| Compound | Symmetry | Case | Functional | Remark | Result |
|---|---|---|---|---|---|
| Janus monolayer PbSnS2 of SnS type with Sn–S in the top sublayer and Pb–S in the bottom sublayer | - | nonpolar reference, at the polar phase's lattice | HSE06 on r²SCAN+rVV10 geometries | not checked against measurements | total energy minus that of the polar form 35.42 meV per 4-atom cell |
| monoclinic HfO2(-111), bare | - | reaction AlCl3 → AlCl2* + Cl* (dissociative adsorption), cell area 1.31 nm² | HSE06-D3(BJ)//r²SCAN+rVV10 | the saddle covers only a later part of the step | calculated thin-slab band gap including surface states at the transition state 5.52 eV |
| Ag solute at the (10-13)[1-210] symmetrical tilt grain boundary in hcp Ru | - | Γ = 1/0.67 atoms/nm² | r2SCAN meta-GGA | not checked against measurements; the host has moments that may be an artifact | E_seg^FS (substitutional site in bulk Ru → as-cleaved surface site, negative = bound) -2.31 eV |
| Cl substituting for Si at the coincidence interface of tetragonal MoSi2(110) with bcc Ta(110) | - | interfacial solute density of one atom per 1.06 nm², 3:7 surface cells in coincidence at 24.7°, tantalum layer strained by 1.4% and -3.1% | r2SCAN meta-GGA | not checked against measurements; an idealized interface, with no sites tried inside the Ta | min E_seg vs. substitutional solute in bulk MoSi2 (E_seg < 0: segregation favored) -1.45 eV |
| C | Fd-3m | B_C-Ge_C associate, charge 0, spin 1/2, about C3v symmetry, nucleus: C with 4 C at 1.52 to 1.55 Å, 5.35 Å from the atom with the most spin, mean of 3 alike | PBEsol on HSE06 geometries | - | ¹³C isotropic hyperfine parameter a_iso 2.88 MHz; ¹³C anisotropic hyperfine parameter b (A∥ = a + 2b) 1.07 MHz; Voronoi atomic spin population ρ 0.007 electrons |
| In-Ga-Zn oxide (amorphous, 3:2:1 metal atomic ratio) | - | O atom (bonded to 2 In and 2 Ga; 2.57 Å from the defect) at an O vacancy holding one H (charge -1; as H on metal; the missing O was bonded to 1 In, 2 Ga and 1 Zn; nearest metals Ga at 1.8 Å, Ga at 2.2 Å, In at 2.5 Å, Ga at 3.0 Å and Zn at 3.2 Å) | r2SCAN meta-GGA | such values missed their lab check; a learned potential made the glass; it may ionize in a larger cell; metals trap two of the electrons, and in HSE06 such forms are almost never as stable as charge +1; includes a lasting rearrangement of the glass | electric quadrupole coupling constant C_Q of the O-17 nucleus 3.37 MHz; quadrupolar asymmetry 0.47 |
| cubic BAs | - | H_i, total magnetic moment 1 μB for q = 0 and 0 μB for q = -1, metastable configuration at q = 0 | HSE06 hybrid DFT | such energies were too low in their lab check | photon energy of vertical emission on electron capture at charge 0, if radiative 0.69 eV; vertical excitation energy from the defect level to the CBM, initial charge state -1 1.39 eV; vertical PL energy, valence band hole captured by the defect at q = -1 0.44 eV; vertical photoionization energy for hole emission from charge state 0 1.13 eV |
| amorphous indium-zinc oxide (1:5 In:Zn) | - | O atom (bonded to 1 In and 3 Zn; 3.56 Å from the defect) at an O vacancy (charge +2; the missing O was bonded to 3 In and 1 Zn; nearest metals In at 2.3 Å, In at 2.4 Å, In at 2.7 Å, Zn at 2.8 Å and Zn at 3.2 Å) | HSE06 on r²SCAN geometries | such values missed their lab check; a learned potential made the glass; the sign means little, as η is near 1 | electric quadrupole coupling constant C_Q of the O-17 nucleus -2.65 MHz |
| the reaction Co(tmeda)Cl2* → Co(tmeda)Cl* + Cl* on Si-terminated CoSi2(111) precovered with 8.1 Cl per nm² | - | 1.49 nm² cell, tmeda: tetramethylethylenediamine | r²SCAN+rVV10//rev-vdW-DF2 | the same calculation in rev-vdW-DF2 missed its lab check on clean surfaces' barriers; the barrier may be far too high, as the path may not begin at the reactant's lowest pose; the surface itself rearranges; only an estimate, as no saddle converged | transition-state energy referenced to the vapour-phase reactant 1.21 eV |
| WSi2 | - | crystal surface cut parallel to the (4 3 -1) plane, C11b structure, unreconstructed step edge on a vicinal of (110), 2nd-lowest-energy termination (PBEsol, μ at the midpoint between the pure-element limits), minimum coordination 5 on Si, 1 Si atom per period beyond what bulk and terraces contain | RPBE on rescaled PBEsol geometries | not checked against measurements | work function φ 4.48 eV |
| elementary step MoF* → Mo* + F* on the Si-terminated Mo3Si(110) surface bearing 5.9 pre-adsorbed F per nm² | - | supercell area of 1.35 nm² | rev-vdW-DF2 | this method missed its lab check on clean surfaces' barriers; the layer rearranges into a higher form than its reference, and a lower one may exist; the barrier may be too high, as the path starts above the reactants' lowest state | reaction barrier measured from the adsorbed reactant 1.07 eV |
| Ni2Al3 | P-3m1 | Bi diffusion via vacancies, Bi_Ni + V_Ni start, lowest-energy pair with Bi on the Al site, rich limits from the elemental phases or spontaneous vacancy formation, competing phases ignored | RPBE on r²SCAN geometries | the same calculation in r2SCAN missed its lab check; an upper bound; diffusion in real samples may be far faster | activation energy of diffusion with equilibrium vacancies, Ni-rich 2.88 eV; activation energy of diffusion with equilibrium vacancies, Al-rich 1.40 eV |
| solution-phase oxidation of the Ge-Ge linkage of GeH(GeH3)(OH)-GeH3 (a molecular cluster representing germanium) by H2O2 together with NH3 in water | - | +3 explicit H2O, [preassociated etchant] = 1 M, one-step oxidation | r²SCAN-D4/SMD//B3LYP-D4 | this method missed its lab check; the change with temperature is unreliable; ωB97M-V's barriers for Ge and SiGe are far above those from measured etch rates | decadic logarithm of the Eyring–Polanyi rate per bond in s⁻¹ at 80 °C with the pre-formed etchant complex at 1 mol dm⁻³ 1.1 |
| wurtzite AlN | P63mc | Li on Al's site next to S on N's site, charge +2, spin 3/2, about C3v symmetry, nucleus: S with 3 Al at 2.27 Å and 1 Li at 2.30 Å, part of the defect, 2.98 Å from the atom with the most spin | HSE06 hybrid DFT | the ground state is unsure | ³³S NQCC -3.71 MHz; η_EFG 0.00; Voronoi atomic spin population ρ 0.168 electrons; integrated s spin density inside the atomic PAW sphere 0.017 electrons; Np↑ − Np↓ in the atom's PAW sphere 0.113 electrons; d-projected spin magnetization within the atom's PAW sphere 0.003 electrons |
| gas-phase reaction Ru(C2H5)Cp(CO)2 + SiF(OH)(OSiH3)2 → Ru(OSiF(OSiH3)2)Cp(CO)2 + C2H6 | - | second reactant: a molecular model of a silanol beside a fluoride; surface modeled: silica | ωB97M-V//ωB97X-D3(BJ) | - | κ_Eckart (highest TS, 100 °C) 1.8; κ_Eckart (highest TS, 200 °C) 1.4; κ_Eckart (highest TS, 300 °C) 1.3; κ_Eckart (highest TS, 400 °C) 1.2 |
| amorphous SiO2 on amorphous InGaZnO4 (model 2) | - | O atom (bonded to 1 H at 0.97 Å, 1 Si at 1.70 Å and 1 In at 2.23 Å; bonded to the added H; 0.6 Å into the amorphous SiO2 from the interface) at N on O's site with added H (charge +6; 0.2 Å into the amorphous InGaZnO4 from the interface) in a stack | PBEsol ΔSCF on HSE06 geometries | atoms' shifts narrowly missed their lab check; one small model of the interface; includes a wider rearrangement of the stack; an unsure alignment | O 1s core-level shift (CLS) referenced to the same atom in the defect-free cell 3.14 eV; O 1s core-level shift in the initial-state approximation, with respect to the same atom in the absence of the defect 2.33 eV; O 1s ΔBE, final-state part (with defect minus without, same atom) 0.81 eV |
| In-Ga-Zn oxide (amorphous, 1:3:6 metal atomic ratio) | - | O atom (of a hydroxyl; neighbours Ga at 1.89 Å (which has 4 O), Zn at 2.10 Å (5 O), Zn at 2.21 Å (4 O); H at 0.977 Å; 0.98 Å from the defect) at interstitial H (charge +1; as a hydroxyl; nearest metals Zn at 2.3 Å, Ga at 2.5 Å, Ga at 2.6 Å, Zn at 2.7 Å and Ga at 3.1 Å) | r²SCAN ΔSCF | a learned potential made the glass; without the cell's charged background, about 0.2 eV higher per unit of positive charge | O 1s core-level binding energy shift relative to the O average in the defect-free film 2.17 eV |
| beta-Si3N4 | - | Li_i, charge state +1 | HSE06 (partly with r²SCAN force constants) + T-matrix | not checked against measurements; the defect's scattering is probably a little low; a charged defect's resonance can depend on the cell's size; this method makes the pure crystal's conductivity far too high; rough, as an atom is too loosely held to be harmonic | minimum resonant phonon-scattering frequency, sharp or broad, from the phase shifts δ(ω) 3.0 THz |
| bare Pnma-NiSi(010) (shortest cell edge along b) | - | surface Si atom (bonded to 6 Ni, and to Hf of the adsorbate; 1.4 Å below the adsorbate-free surface's top heavy atom) beside reacted HfI4 (split into HfI2 (on Ni and Si), I (on Ni) and I (on Si)), adsorbed at an areal density of 0.89/nm² | r²SCAN on r²SCAN+rVV10 geometries | the thin slab distorts; the surface is metastable, as it has a lower form; other products may be lower | ground-state partial charge on Si from Bader analysis 0.33 e; Bader charge of Si with the core hole (hole charge included) -0.45 e |
| Si2N2O | Cmc21 | Ti_Si, total magnetic moment 2 μB for q = -2 and 1 μB for q = -3, metastable configuration at q = -2 | HSE06 hybrid DFT | one charge is never the lowest (negative U) | (3-/2-) charge transition level above the VBM 3.89 eV; (3-/2-) charge transition level below the CBM 2.70 eV |
| neutral aqueous hydrolysis of Al(OH)2(H2O)–NH2 (a cluster mimicking AlN) at the Al–N bond | - | hydrolysis in pure water, 3 additional explicit water molecules | ωB97M-V/C-PCM//B3LYP-D4 | this method missed its lab check; the change with temperature is unreliable; the metal has fewer neighbors than in many solids, so may react far more easily than its film; the metal may hold too few waters; ωB97M-V's barriers on metals are below measured ones | lg(k/s⁻¹) per bond from Eyring theory in pure H2O at 80 °C 7.6; lg(k/s⁻¹) per bond from Eyring theory in pure H2O at 160 °C 7.1 |
| MgAl2O4 spinel | Fd-3m | W on Mg's site | HSE06 hybrid DFT | a further charge may be stable | highest stable charge q 4 e; minimum stable charge state -2 e |
| CO2* → CO* + O* on Ir(211) precovered with 7.3 × 10¹⁴ CO cm⁻² | - | supercell area of 1.09 nm² | harmonic transition-state theory on rev-vdW-DF2 | this method missed its lab check on clean surfaces' barriers; the layer rearranges into a lower form than its reference; the layer has a lower arrangement that the search missed; the barrier may be too high, as the path starts above the reactants' lowest state; counts from the reactant's rearranged layer | log10 of the forward rate coefficient in s⁻¹ at 200 °C 4.4; log10 of the forward rate coefficient in s⁻¹ at 300 °C 6.0; log10 of the forward rate coefficient in s⁻¹ at 400 °C 7.2 |
| monoclinic ZrO2 | - | Cl_O-Sc_Zr associate, charge -1, spin 1/2, on the O site with 3 Zr at a mean 2.09 Å, about C1 symmetry, nucleus: Sc with 6 O at 2.03 to 2.61 Å and 1 Cl at 2.40 Å, part of the defect, 4.63 Å from the atom with the most spin | HSE06 hybrid DFT | - | Voronoi atomic spin population ρ 0.001 electrons; d-projected spin magnetization within the atom's PAW sphere 0.001 electrons |